CaSnO3 [Cmcm] / PET-OMAD-S (machine-learned potential) / Debye temperature (elastic): 514.6 K
TiZn2Al [P4/mmm] / GGA-PBEsol / Debye temperature (elastic): 495.4 K
SrZnWO5 [C2/c] / HISS / Debye temperature (elastic): 364.5 K
Ti4N3 [Cmmm] / GGA-PBEsol / Debye temperature (elastic): 750.6 K
Rb2KAu3Bi2 [R-3m] / HSE / Debye temperature (elastic): 88.57 K
K2Li2SnSe4 [C2/m] / GGA-PBEsol / Debye temperature (elastic): 239.2 K
Ti2CuPb [P4/mmm] / HSE12s / Debye temperature (elastic): 323.4 K
Cu2CdSiSe2Te2 [C2] / MACE-MPA-0 (machine-learned potential) / Debye temperature (elastic): 212.4 K
Sr2ZnO2Cl2 [I4/mmm] / GGA-PBEsol / Debye temperature (elastic): 350.9 K
TiMo2NbC4 [Pmm2] / GGA-PBEsol / Debye temperature (elastic): 778.1 K
InGa2AsSb2 [Cm] / GGA-PBEsol / Debye temperature (elastic): 246.8 K
YOs [P63/mmc] / GGA-PBEsol / Debye temperature (elastic): 257.9 K
HfZrCo2As2 [P-4m2] / GGA-PBEsol / Debye temperature (elastic): 409.0 K
Sr2SnTe3 [Immm] / GGA-PBEsol / Debye temperature (elastic): 202.4 K
LiAlS2 [P-3m1] / GGA-PBEsol / Debye temperature (elastic): 537.1 K
CsNbOBrCl3 [P1] / GGA-PBEsol / Debye temperature (elastic): 144.6 K